Q: What does transition-state theory on optB88-vdW//r2SCAN+rVV10 give for the reaction O-H* + MoO2Cl2 → O-MoO2Cl* + HCl at a full inhibitor layer of (dimethylamino)trimethylsilane (bound by SiMe3(NMe2) + H* → SiC3H9* + C2H7N; 3.1 per nm²) on hydroxylated monoclinic HfO2(-111), with 2.3 terminal OH and 2.3 bridging OH per nm² (1.31 nm² cell, gas at 10 Pa) (remark: not checked against measurements; from a constrained structure, not a true saddle; the products lie above the transition state; with estimated vibrations)?
A: The lg(r_net / s⁻¹) per site, competing pathways excluded, T = 250 °C is -11.4, the lg(r_net / s⁻¹) per site, competing pathways excluded, T = 400 °C is -8.7 and the lg(r_net / s⁻¹) per site, competing pathways excluded, T = 550 °C is -7.0.

Q: What does HSE06-D3(BJ)//r2SCAN+rVV10 give for bis(ethylbenzene)molybdenum adsorbed on Si(100)-(2×1), with one Cl on each dimer atom (1.18 nm² cell) (remark: not checked against measurements; a structure isn't fully relaxed; an electron probably moves on adsorption; its electronic state is in doubt)?
A: The adsorption energy of the intact molecule, negative when bound is -1.07 eV.

Task: estimate the transition-state theory on rev-vdW-DF2//r2SCAN+rVV10 result for the reaction Hf(MeCp)2Me2 → Hf(MeCp)2Me* + Me* (Hf(MeCp)2Me2 = dimethylbis(methylcyclopentadienyl)hafnium) at a full inhibitor layer of butanethiol (bound by BuSH → C4H9S* + ½ H2; 6.1 per nm²), less one molecule per cell, on clean Cu(111) (in-plane cell area 1.48 nm², pressure of the gas 10 Pa) (remark: not checked against measurements; a higher saddle may lie on the way; a surface atom is drawn up, over an unknown barrier; from a constrained structure, not a true saddle; its electronic state is in doubt; the inhibitors move aside, over an unknown barrier; with estimated vibrations).
Answer: log10 k_fwd (k_fwd in s⁻¹, adsorbed reactant) at 250 °C -18.7

Q: What does r2SCAN+rVV10 give for isopropoxodimethylaluminium adsorbed on Ru(0001) surface covered by disordered RuO2 with 3.8 OH/nm² (Ru native-oxide model) (in-plane cell area 1.57 nm²) (remark: a lower, reacted state exists; one patch of a glass that a learned potential made; the adsorbed molecule has a nearly broken bond; the reference surface relaxed to a lower form)?
A: The change in the surface-normal dipole moment per cell on adsorption, positive if its positive end is on the vacuum side is 0.32 e Å, the change in work function upon adsorption is -0.37 eV, the zero-point energy correction to the adsorption energy is 0.11 eV and the entropy change upon adsorption within the harmonic approximation, T = 250 °C, p = 1 bar is -247 J/(mol K).

Q: What does transition-state theory on r2SCAN+rVV10 give for the reaction C4H12NSi* + H2O → C4H13NSi + OH* at a full inhibitor layer of bis(dimethylamino)dimethylsilane (bound by SiMe2(NMe2)2 → SiC4H12N* + C2H6N*; 1.3 per nm²) on clean C54-TiSi2(001) (in-plane cell area 1.57 nm², pressure of the gas 10 Pa) (remark: this method missed its lab check on layers' densities and losses; the slab has a lower form)?
A: The log10 of the rate coefficient for desorption of the gaseous product in s⁻¹ at 250 °C is 8.5 and the log10 γ (γ = reaction probability per collision) at 250 °C is -1.4.

Task: estimate the rev-vdW-DF2//r2SCAN+rVV10 result for the reaction TaCl5 → TaCl4* + Cl* at a full inhibitor layer of butanethiol (bound by BuSH → C4H9S* + ½ H2; 6.1 per nm²) on clean W(110) (in-plane cell area 1.48 nm²) (remark: not checked against measurements; the inhibitors move aside, over an unknown barrier).
Answer: reaction energy from the separated reactants to the adsorbed products 1.90 eV

Task: estimate the transition-state theory on ωB97M-V//r2SCAN+rVV10 result for H2O adsorbed on a full inhibitor layer of butyltrihydroxysilane (bound by Si(nBu)(OH)3 + H* → SiC4H11O2* + H2O; 2.8 per nm²) on a-SiO2 with an OH site density of 4.1 sites/nm² (in-plane cell area 1.45 nm², pressure of the gas 10 Pa) (remark: r2SCAN+rVV10 missed its lab check on layers' densities and losses; one patch of a glass that a learned potential made; the slab has a lower form).
Answer: log10 of the equilibrium site occupancy (fraction of sites) by the intact molecule at 250 °C, neglecting reactions -4.7

Q: What does r2SCAN+rVV10 give for the reaction SiMe3(NMe2) → SiMe3* + NMe2* (SiMe3(NMe2) = (dimethylamino)trimethylsilane) on bare β-Mo2N(001) (in-plane cell area 1.44 nm²) (remark: r2SCAN+rVV10's magnetism here may be an artefact; the slab has a lower form)?
A: The Bader charge of the reacting Mo atom at the transition state is 1.01 e, the Bader charge of the reacting Si atom at the transition state is 2.43 e and the Bader charge of the reacting N atom at the transition state is -1.36 e.

Q: What does optB88-vdW//r2SCAN+rVV10 give for the reaction [C8H18O3P]* + Ru(tmm)(CO)3 → [C8H18O3P]Ru(tmm)(CO)2* + CO (Ru(tmm)(CO)3 = tricarbonyl(trimethylenemethane)ruthenium) at a full inhibitor layer of octylphosphonic acid (bound by OctPO3H2 → PC8H18O3* + ½ H2; 5.0 per nm²), less one molecule per cell, on bare TiN(100) (1.78 nm² cell) (remark: not checked against measurements; from a constrained structure, not a true saddle)?
A: The TS energy relative to separated reactants is 3.27 eV.

Q: What does HSE06-D3(BJ)//r2SCAN+rVV10 give for H2 adsorbed on amorphous WO3 with 4.1 OH per nm² (a model of tungsten's native oxide), carrying the product of MoO2(acac)2 → MoO2(acac)* + acac* (in-plane cell area 1.46 nm²) (remark: not checked against measurements; one patch of a glass that a learned potential made; the precursor's own reaction is doubtful)?
A: The adsorption energy of the intact molecule, negative when bound is -0.09 eV.

Q: What does RPBE//r2SCAN+rVV10 give for bis(ethylcyclopentadienyl)manganese adsorbed on bare Ru(0001) (1.01 nm² cell) (remark: not checked against measurements; crowded by its periodic images; the adsorbed molecule has a nearly broken bond; the gas's spin state is unsure)?
A: The adsorption energy of the intact molecule, negative when bound is -0.85 eV.

Task: estimate the rev-vdW-DF2//r2SCAN+rVV10 result for the reaction Ru(tmm)(CO)3 → Ru(tmm)(CO)2* + CO (Ru(tmm)(CO)3 = tricarbonyl(trimethylenemethane)ruthenium) at a full inhibitor layer of 1,2-ethanedithiol (bound by ethanedithiol + NH2* → C2H5S2* + NH3; 3.4 per nm²), less one molecule per cell, on amorphous Si3N4, surface groups: 4.3 NH2/nm² + 4.3 NH/nm² (in-plane cell area 1.16 nm²) (remark: not checked against measurements; its edge-sharing tetrahedra may be unusually reactive; one patch of a glass that a learned potential made; the reference layer relaxed to a lower form; the slab has a lower form).
Answer: reaction energy from the separated reactants to the adsorbed products 0.70 eV and reaction energy from the separated reactants to the separated products 0.88 eV

Q: What does transition-state theory on r2SCAN+rVV10 give for the reaction Ru(cymene)* + H2 → Ru(H2)* + cymene on amorphous MoO3 with 4.1 OH per nm² (a model of molybdenum's native oxide), carrying the product of Ru(cymene)(chd) → Ru(cymene)* + chd (in-plane cell area 1.46 nm², pressure of the gas 10 Pa) (remark: not checked against measurements; a lower path may exist; from a constrained structure, not a true saddle; includes a rearrangement of the surface; one patch of a glass that a learned potential made; the precursor's own reaction is doubtful; with estimated vibrations)?
A: The activation energy for reaction out of the adsorbed state from the Arrhenius equation at 250 °C is 1.17 eV, the log₁₀ of the Arrhenius prefactor for the surface reaction starting from the adsorbed state, in s⁻¹, at 250 °C is 14.2 and the log10 k_fwd (k_fwd in s⁻¹, adsorbed reactant) at 250 °C is 3.0.

Task: estimate the r2SCAN+rVV10 result for the reaction O-[C8H11O2Si]* + MoCl5 → O-MoCl4* + [C8H11O2Si]Cl at a full inhibitor layer of trimethoxy(phenyl)silane (bound by SiPh(OMe)3 + H* → SiC8H11O2* + CH4O; 1.8 per nm²), less one molecule per cell, on amorphous Al2O3 with 7.2 OH per nm² (1.11 nm² cell) (remark: not checked against measurements; one patch of a glass that a learned potential made; the slab has a lower form).
Answer: reaction energy from the separated reactants to the adsorbed products -2.17 eV and reaction energy from the separated reactants to the separated products -0.34 eV

Q: What does transition-state theory on r2SCAN+rVV10 give for tetrakis(dimethylamido)hafnium adsorbed on a full inhibitor layer of aniline (bound by aniline → C6H6N* + ½ H2; 3.4 per nm²) on bare W-terminated WC(0001) (in-plane cell area 0.88 nm², pressure of the gas 10 Pa) (remark: not checked against measurements; crowded by its periodic images; the layer has a lower form; with estimated vibrations)?
A: The log10 of the equilibrium site occupancy (fraction of sites) by the intact molecule at 250 °C, neglecting reactions is -6.2.

Q: What does transition-state theory on optB88-vdW//r2SCAN+rVV10 give for the reaction [C4H9S]* + Ru(EtCp)2 → EtCp* + [C4H9S]Ru(EtCp) (Ru(EtCp)2 = bis(ethylcyclopentadienyl)ruthenium) at a full inhibitor layer of butanethiol (bound by BuSH → C4H9S* + ½ H2; 5.0 per nm²), less one molecule per cell, on (110) face of molybdenum with a half monolayer of atomic oxygen adsorbed in threefold hollow positions (2×1 periodicity) (in-plane cell area 1.82 nm², pressure of the gas 10 Pa) (remark: not checked against measurements; a higher saddle may lie on the way; from a constrained structure, not a true saddle; the reference layer relaxed to a lower form; with estimated vibrations)?
A: The lg(r_net / s⁻¹) per site, competing pathways excluded, T = 150 °C is -34.0, the lg(r_net / s⁻¹) per site, competing pathways excluded, T = 250 °C is -26.8 and the lg(r_net / s⁻¹) per site, competing pathways excluded, T = 350 °C is -22.2.

Task: estimate the r2SCAN+rVV10 result for a full inhibitor layer of aniline (bound by aniline → C6H6N* + ½ H2) on clean Ta(110) (surface cell area 1.23 nm², 2.4 molecules nm⁻²).
Answer: mean interatomic distance of the N-Ta bonds to the surface 2.19 Å, mean interatomic distance of the C-Ta bonds to the surface 2.45 Å, mean charge of a molecule's largest adsorbed fragment from Bader analysis -2.37 e and change in the cell's dipole moment from the uninhibited surface (positive if its positive end points outward) 1.31 e Å

Task: estimate the transition-state theory on r2SCAN+rVV10 result for the reaction Mo(C6H6)2 → Mo(C6H6)* + C6H6 on amorphous TiO2 with 4.1 OH per nm² (1.46 nm² cell, gas at 10 Pa) (remark: not checked against measurements; one patch of a glass that a learned potential made).
Answer: Arrhenius-form activation energy for release of the gaseous product from the surface at 250 °C 0.53 eV, log10 A (s⁻¹) for desorption of the gaseous product at 250 °C 16.2 and log10 of the rate coefficient for desorption of the gaseous product in s⁻¹ at 250 °C 11.1

Q: What does rev-vdW-DF2//r2SCAN+rVV10 give for the reaction Hf(NMe2)4 → C8H23HfN4* + H* (by C-H scission, on the surface's metal atoms; Hf(NMe2)4 = tetrakis(dimethylamido)hafnium) at a full inhibitor layer of aniline (bound by aniline → C6H6N* + ½ H2; 3.9 per nm²) on bare TaN(100) (cubic, distorted) (in-plane cell area 1.54 nm²) (remark: not checked against measurements; from a constrained structure, not a true saddle; its electronic state is in doubt; the ideal slab's distortion is peculiar to this cell)?
A: The TS energy relative to separated reactants is 2.01 eV, the activation energy from the adsorbed state is 2.67 eV and the ETS(inhibited) − ETS(uninhibited), each at its best site is 4.85 eV.

Task: estimate the transition-state theory on HSE06-D3(BJ)//r2SCAN+rVV10 result for the reaction Ru(dmbd)(CO)3 → Ru(dmbd)(CO)2* + CO (Ru(dmbd)(CO)3 = tricarbonyl(2,3-dimethylbutadiene)ruthenium) on H/4H-SiC(0001) (one H on every first-layer Si) (in-plane cell area 0.98 nm², pressure of the gas 10 Pa) (remark: r2SCAN+rVV10 missed its lab check on sticking probabilities; on the hexagonally stacked one of this polytype's two terraces).
Answer: lg(r_net / s⁻¹) per site, competing pathways excluded, T = 150 °C -13.8, lg(r_net / s⁻¹) per site, competing pathways excluded, T = 250 °C -11.2, lg(r_net / s⁻¹) per site, competing pathways excluded, T = 350 °C -9.4 and lg(r_net / s⁻¹) per site, competing pathways excluded, T = 450 °C -8.0

Q: What does r2SCAN+rVV10 give for the reaction PH2(tBu) → PH(tBu)* + H* (PH2(tBu) = (tert-butyl)phosphine) on Si0.5Ge0.5(100)-(2×1) with the dangling bond of each dimer atom saturated by one Cl (in-plane cell area 1.22 nm²) (remark: one random arrangement of the alloy)?
A: The length of the new P-Si bond in the product is 2.28 Å and the length of the new H-Ge bond in the product is 1.57 Å.

Task: estimate the transition-state theory on r2SCAN+rVV10 (no better than guessing on published processes) result for the initial uptake of bis(ethylcyclopentadienyl)ruthenium with no inhibitor on bare Ru(0001) versus amorphous Si3N4 with 4.3 F and 4.3 NH per nm² (precursor at 10 Pa) (remark: this method missed its lab check on sticking probabilities; first steps on ideal surfaces, not a film's selectivity; one patch of a glass that a learned potential made; the limits are for a further step that takes 1 s or no time; the slab has a lower form; this approach missed its lab check on selectivity; uptake on Ru(0001) may be too high).
Answer: lower bound on log10 of the Ru(0001)-to-fluorinated-Si3N4 uptake rate ratio (150 °C) 24.2 and upper limit of the common logarithm of the uptake rate on Ru(0001) relative to fluorine-terminated Si3N4 at 150 °C 27.0

Q: What does r2SCAN+rVV10 give for the reaction O-H* + MoOCl4 → O-MoCl4(OH)* on amorphous Si2N2O with surface coverages of 1.7 nm⁻² for NH2, 3.4 nm⁻² for OH and 3.4 nm⁻² for NH (in-plane cell area 1.18 nm²) (remark: one patch of a glass that a learned potential made; the slab has a lower form)?
A: The Bader charge of the reacting H atom at the transition state is 0.67 e.

Task: estimate the rev-vdW-DF2//r2SCAN+rVV10 result for the reaction C4H9S* → C4H8 + SH* at a full inhibitor layer of butanethiol (bound by BuSH → C4H9S* + H*; 3.6 per nm²) on bare Si-Co-Si-terminated CoSi2(111) surface (in-plane cell area 1.10 nm²) (remark: r2SCAN+rVV10 missed its lab check on layers' densities and losses).
Answer: heat of reaction at the DFT energy level (ΔE), to adsorbed products 0.35 eV, ΔE_rxn (separated products) 1.32 eV and desorption energy of the gaseous by-product 0.97 eV

Q: What does transition-state theory on rev-vdW-DF2//r2SCAN+rVV10 (no better than guessing on published processes) give for the initial uptake of bis(cyclopentadienyl)ruthenium with no inhibitor on H:Si(110) with one H per top Si atom vs a-SiO2 (4.1 OH nm⁻²) (at 10 Pa precursor) (remark: this method missed its lab check on sticking probabilities; first steps on ideal surfaces, not a film's selectivity; one patch of a glass that a learned potential made; the slab has a lower form; this approach missed its lab check on selectivity)?
A: The log10 of the uptake rate on H-terminated Si(110) over that on SiO2 at 150 °C is -7.7, the log10 of the uptake rate on H-terminated Si(110) over that on SiO2 at 250 °C is -6.9 and the log10 of the uptake rate on H-terminated Si(110) over that on SiO2 at 350 °C is -6.3.